First-principles data

La6MnSb15 (Imm2) was studied in r2SCAN+rVV10, where its dNN(Mn–Sb) equals 2.66 Å, its first-neighbor distance r(Sb–Sb) equals 2.94 Å and its dNN(La–Sb) equals 3.27 Å.

Within DFT-r2SCAN, NaLi2ZnF6 (C2/c) is found to have a saturation magnetization of 0.10 T.